Simulation summary

Within CCSD(T)//ωB97X-D3(BJ), the gas-phase reaction e + Rh(O)H₂ → RhH₂ + O⁺ + 2e (remark: not checked against measurements; a large triples correction) is found to have a thermodynamic threshold energy at 0 K of 17.00 eV.
the gas-phase dissociative ionization e⁻ + SiMe(NEt2) → Si(NEt2)⁺ + CH3 + 2 e⁻ was studied in B2GP-PLYP-D3(BJ)//ωB97X-D3(BJ) (remark: not checked against measurements), where its thermodynamic threshold energy at 0 K equals 9.04 eV.
Within ωB97M-V//ωB97X-D3(BJ), the gas-phase dissociative ionization e⁻ + GaHI → GaI⁺ + H + 2 e⁻ (remark: not checked against measurements) is found to have a thermodynamic threshold energy at 0 K of 10.10 eV.
Fe(CO)(NO)⁻ formation through loss of neutral CO in DEA to gaseous Fe(CO)₂(NO) was studied in B2GP-PLYP-D3(BJ)//ωB97X-D3(BJ) (remark: not checked against measurements), where its thermodynamic threshold energy at 0 K equals -0.14 eV.
Within r2SCAN-D4//ωB97X-D3(BJ), dissociative electron capture by gaseous BFCl to give BF + Cl⁻ (remark: not checked against measurements) is found to have a thermodynamic threshold energy at 0 K of -0.27 eV.
dissociative ionization of gaseous SiH₂(NiPr₂) to SiH₂⁺ + NiPr₂ + 2e⁻ by electron impact was studied in ωB97M-V//ωB97X-D3(BJ) (remark: not checked against measurements), where its thermodynamic threshold energy at 0 K equals 11.85 eV.
Within ωB97M-V//ωB97X-D3(BJ), the gas-phase dissociative ionization e⁻ + SiCl3(NEtMe) → SiCl2(NEtMe)⁺ + Cl + 2 e⁻ (remark: not checked against measurements) is found to have a thermodynamic threshold energy at 0 K of 11.31 eV.
Within PBE0-D3(BJ)//ωB97X-D3(BJ), the gas-phase dissociative electron attachment e⁻ + GeMeEt → GeMe⁻ + C2H5 (remark: not checked against measurements) is found to have a thermodynamic threshold energy at 0 K of 1.63 eV.
Within CCSD(T)//ωB97X-D3(BJ), the gas-phase dissociative ionization e⁻ + RhMeCl → RhMe + Cl⁺ + 2 e⁻ (remark: not checked against measurements; a ground state's spin is unsure) is found to have a thermodynamic threshold energy at 0 K of 16.21 eV.
Within ωB97M-V//ωB97X-D3(BJ), the gas-phase ion-pair formation e⁻ + Nb(OH)3 → Nb(OH)2⁺ + OH⁻ + e⁻ (remark: not checked against measurements; a ground state's spin is unsure) is found to have a thermodynamic threshold energy at 0 K of 9.82 eV.
Within B2GP-PLYP-D3(BJ)//ωB97X-D3(BJ), the electron-induced heterolytic cleavage NH₂Cl → NHCl⁺ + H⁻ in the gas phase (remark: not checked against measurements; a ground state's spin is unsure) is found to have a thermodynamic threshold energy at 0 K of 13.72 eV.
Within CCSD(T)//ωB97X-D3(BJ), the gas-phase dissociative electron attachment e⁻ + BMe2(NCO) → BMe(NCO) + CH3⁻ (remark: not checked against measurements) is found to have a thermodynamic threshold energy at 0 K of 4.32 eV.
the gas-phase ion-pair formation e⁻ + NiF(OH) → NiF⁺ + OH⁻ + e⁻ was studied in r2SCAN-D4//ωB97X-D3(BJ) (remark: not checked against measurements), where its thermodynamic threshold energy at 0 K equals 11.90 eV.
Within CCSD(T)//ωB97X-D3(BJ), the gas-phase dissociative electron attachment e⁻ + AlCl2(NMe2) → AlCl2 + NMe2⁻ (remark: not checked against measurements) is found to have a thermodynamic threshold energy at 0 K of 3.57 eV.
the gas-phase ion-pair formation e⁻ + AsHMe2 → AsHMe⁺ + CH3⁻ + e⁻ was studied in PBE0-D3(BJ)//ωB97X-D3(BJ) (remark: not checked against measurements), where its thermodynamic threshold energy at 0 K equals 11.29 eV.
the gas-phase dissociative ionization e⁻ + HfEt(NMe2) → HfEt + NMe2⁺ + 2 e⁻ was studied in PBE0-D3(BJ)//ωB97X-D3(BJ) (remark: not checked against measurements; the spin-orbit correction may lower a closed shell slightly too much; a ground state's spin is unsure; the ion is taken intact, though it has a lower isomer), where its thermodynamic threshold energy at 0 K equals 12.59 eV.
the O-loss channel forming IrH⁻ in DEA to gaseous Ir(O)H was studied in r2SCAN-D4//ωB97X-D3(BJ) (remark: not checked against measurements), where its thermodynamic threshold energy at 0 K equals 3.84 eV.
Within CCSD(T)//ωB97X-D3(BJ), the gas-phase dissociative electron attachment e⁻ + Et2S → CH3CH2S⁻ + C2H5 (parent molecule: diethyl sulfide) (remark: not checked against measurements) is found to have a thermodynamic threshold energy at 0 K of 1.14 eV.
the GeBr₂⁺ + Br + 2e⁻ channel in electron ionization of gaseous GeBr₃ was studied in ωB97M-V//ωB97X-D3(BJ) (remark: not checked against measurements), where its thermodynamic threshold energy at 0 K equals 11.01 eV.
dissociative electron capture by gaseous WF₂(NH₂) to give WF(NH₂) + F⁻ was studied in B2GP-PLYP-D3(BJ)//ωB97X-D3(BJ) (remark: not checked against measurements; a ground state's spin is unsure), where its thermodynamic threshold energy at 0 K equals 2.42 eV.
the gas-phase dissociative electron attachment e⁻ + Zn(NHtBu)2 → Zn(NHtBu)⁻ + NHtBu was studied in ωB97M-V//ωB97X-D3(BJ) (remark: not checked against measurements), where its thermodynamic threshold energy at 0 K equals 2.13 eV.
Within ωB97M-V//ωB97X-D3(BJ), the gas-phase dissociative electron attachment e⁻ + Ir(thd) → Ir⁻ + thd (thd: 2,2,6,6-tetramethyl-3,5-heptanedionato) (remark: not checked against measurements) is found to have a thermodynamic threshold energy at 0 K of 1.81 eV.
Within B2GP-PLYP-D3(BJ)//ωB97X-D3(BJ), the gas-phase dissociative electron attachment e⁻ + c-C4H3F5 → C4H3F4⁻ (SMILES F[C]1CC(F)C1(F)F) + F (parent molecule: 1,1,2,2,3-pentafluorocyclobutane) (remark: not checked against measurements) is found to have a thermodynamic threshold energy at 0 K of 3.55 eV.
Within CCSD(T)//ωB97X-D3(BJ), the gas-phase dissociative ionization e⁻ + tBuNH2 → NHtBu⁺ (rearranged) + H + 2 e⁻ (parent molecule: tert-butylamine) is found to have a thermodynamic threshold energy at 0 K of 9.30 eV.